r²SCAN gives monoclinic strontium zinc silicide (Sr2Zn2Si) [C2/m] an elastic constant C44 of 33.7 GPa, an elastic constant C55 of 20.0 GPa, an elastic constant C66 of 27.3 GPa, an elastic constant C15 of -8.3 GPa, an elastic constant C25 of 5.7 GPa and an elastic constant C35 of -8.6 GPa. r²SCAN gives CoRhZnGa [F-43m] an elastic constant C11 of 237 GPa, an elastic constant C12 of 137 GPa and an elastic constant C44 of 109 GPa. r²SCAN+rVV10 predicts that trigonal WMoSe3S [P3m1] has an elastic constant C11 of 206 GPa, an elastic constant C12 of 46.9 GPa, an elastic constant C13 of 11.0 GPa, an elastic constant C33 of 49.0 GPa, an elastic constant C44 of 16.1 GPa and an elastic constant C14 of 0.0 GPa. r²SCAN+U gives monoclinic silver manganese oxide (AgMnO2) [C2/m] an elastic constant C46 of -0.6 GPa. r²SCAN+rVV10 gives monoclinic rubidium cerium bismuth selenide (Rb3Ce2BiSe6) [C2/m] an elastic constant C46 of 10.7 GPa. r²SCAN gives orthorhombic yttrium cobalt nickel boride (Y2Co2NiB6) [Cmmm] an elastic constant C11 of 378 GPa, an elastic constant C12 of 122 GPa, an elastic constant C13 of 124 GPa, an elastic constant C22 of 415 GPa, an elastic constant C23 of 90.9 GPa and an elastic constant C33 of 389 GPa. r²SCAN gives triclinic AuRu(SO4)2 [P-1] an elastic constant C45 of -15.9 GPa, an elastic constant C46 of 13.1 GPa and an elastic constant C56 of -26.7 GPa. r²SCAN predicts that Ca4CuGa3 [Pmm2] has an elastic constant C11 of 40.3 GPa, an elastic constant C12 of 34.0 GPa, an elastic constant C13 of 26.7 GPa, an elastic constant C22 of 81.7 GPa, an elastic constant C23 of 22.7 GPa and an elastic constant C33 of 62.9 GPa. r²SCAN predicts that tetragonal yttrium iron gold carbide (Y2FeAuC) [P4/mmm] has an elastic constant C11 of 215 GPa, an elastic constant C12 of 47.7 GPa, an elastic constant C13 of 47.4 GPa, an elastic constant C33 of 278 GPa, an elastic constant C44 of 42.3 GPa and an elastic constant C66 of 43.4 GPa. r²SCAN gives orthorhombic intermetallic Ba3Ir2Ga3 [Cmcm] an elastic constant C11 of 74.5 GPa, an elastic constant C12 of 29.6 GPa, an elastic constant C13 of 47.6 GPa, an elastic constant C22 of 38.0 GPa, an elastic constant C23 of 33.7 GPa and an elastic constant C33 of 85.9 GPa. r²SCAN predicts that orthorhombic scandium osmium boride (Sc2Os5B4) [Pbam] has an elastic constant C11 of 493 GPa, an elastic constant C12 of 188 GPa, an elastic constant C13 of 204 GPa, an elastic constant C22 of 499 GPa, an elastic constant C23 of 165 GPa and an elastic constant C33 of 547 GPa. r²SCAN predicts that monoclinic yttrium copper germanide (Y3Cu2Ge4) [C2/m] has an elastic constant C44 of 65.5 GPa, an elastic constant C55 of 57.9 GPa, an elastic constant C66 of 62.7 GPa, an elastic constant C15 of -17.3 GPa, an elastic constant C25 of -6.6 GPa and an elastic constant C35 of -22.0 GPa.